| compound | symmetry | functional | volume [Å³ per atom] |
|---|---|---|---|
| ordered InSb₀.₁₂₅As₀.₈₇₅ | #216 | r2SCAN+rVV10 | 29 |